Computed values

amorphous InGaZnO4 of low density (4.75 g/cm³), Ga atom (bonded to 4 O and 1 H; to 4 O without the defect; 2.00 Å from the defect) at interstitial H (charge -1; as H on metal; nearest metals Ga at 1.6 Å, Ga at 2.0 Å, Ga at 2.8 Å, Zn at 3.3 Å and In at 3.4 Å) by HSE06 on r²SCAN geometries (remark: such values missed their lab check; a learned potential made the glass; usually not the lowest form at this charge) => ⁷¹Ga quadrupole coupling C_Q (eQV_zz/h) -17.3 MHz